Calculated properties

RbLiSb2O6 [P-31m] was studied in hybrid DFT (HSE06), where its net moment equals 0.0 μB per atom.

Within r²SCAN+D4, SbH2SCl3 [P2_1/m] is found to have a net moment of 0.0 μB per atom.

Within r²SCAN+rVV10, lithium platinum oxide (Li8PtO6) [R-3] is found to have a net moment of 0.0 μB per atom.

InBF4 [I-42m] was studied in DFT (r2SCAN), where its net moment equals 0.0 μB per atom.